Simulation summary

orthorhombic CaIrIn [Pnma, no. 62] by DFT (r2SCAN) → unscreened plasma energy of free electrons 4.22 eV, least unscreened plasma energy over polarisations 3.86 eV, lowest plasmon 11.35 eV, plasmonic quality −ε1/ε2 at 633 nm 0.14, sunlight absorbed by an opaque piece 40 %, daylight through a 10 nm film 22 %
orthorhombic MgAg$_2$Zn$_6$ [Immm, no. 71] by DFT (r2SCAN) → unscreened plasma energy of free electrons 7.66 eV, least unscreened plasma energy over polarisations 7.51 eV, lowest plasmon 11.36 eV, plasmonic quality −ε1/ε2 at 633 nm 0.77, sunlight absorbed by an opaque piece 21 %, daylight through a 10 nm film 17 %
Ti2Nb2VB6 [Cmmm] by DFT (r2SCAN) → unscreened plasma energy of free electrons 3.21 eV, least unscreened plasma energy over polarisations 2.55 eV, lowest plasmon 22.17 eV, sunlight absorbed by an opaque piece 44 %, daylight through a 10 nm film 22 %, width of hyperbolic range 0.00 eV
hexagonal LaYPd$_4$Sn$_2$ [P-6m2, no. 187] by DFT (r2SCAN) → unscreened plasma energy of free electrons 4.78 eV, least unscreened plasma energy over polarisations 3.36 eV, lowest plasmon 12.47 eV, plasmonic quality −ε1/ε2 at 633 nm 0.60, sunlight absorbed by an opaque piece 42 %, daylight through a 10 nm film 55 %
cubic SrMg$_3$ [Fm-3m, no. 225] by DFT (r2SCAN) → unscreened plasma energy of free electrons 4.48 eV, lowest plasmon 9.95 eV, plasmonic quality −ε1/ε2 at 633 nm 0.57, sunlight absorbed by an opaque piece 32 %, daylight through a 10 nm film 25 %, mean interband ε2 from 800 to 2500 nm 34
tetragonal La$_2$Zn$_7$Sn [P-4m2, no. 115] by DFT (r2SCAN) → unscreened plasma energy of free electrons 4.45 eV, least unscreened plasma energy over polarisations 3.59 eV, lowest plasmon 12.67 eV, plasmonic quality −ε1/ε2 at 633 nm 0.09, sunlight absorbed by an opaque piece 39 %, daylight through a 10 nm film 22 %
hexagonal Y$_2$Au$_6$Si$_3$ [P-62m, no. 189] by DFT (r2SCAN) → unscreened plasma energy of free electrons 3.87 eV, least unscreened plasma energy over polarisations 2.81 eV, lowest plasmon 12.38 eV, plasmonic quality −ε1/ε2 at 633 nm 0.54, sunlight absorbed by an opaque piece 39 %, daylight through a 10 nm film 38 %
orthorhombic Ti$_6$Ge$_5$ [Ibam, no. 72] by DFT (r2SCAN) → unscreened plasma energy of free electrons 2.04 eV, least unscreened plasma energy over polarisations 1.24 eV, lowest plasmon 19.00 eV, sunlight absorbed by an opaque piece 47 %, daylight through a 10 nm film 23 %, width of hyperbolic range 0.00 eV